DFT results

* Ag2MgGeS4 in No. 121, temperature: 900, bands: hse06, carriers: holes, doping: 19: phonons at Γ and the response to a field (r2SCAN) static relative permittivity supplied to AMSET 8.2, effective polar phonon energy 39 meV